orthorhombic CrW₂CN₂ (Amm2); PET-OMat-S (machine-learned potential); GH 169.2 GPa; Young's modulus (Voigt–Reuss–Hill average) 431.7 GPa; Poisson's ratio (Voigt–Reuss–Hill average) 0.275; aggregate compressional wave velocity VP 6.483 km/s; transverse sound velocity vt of the polycrystalline aggregate 3.610 km/s; Debye characteristic temperature from elastic data 559.3 K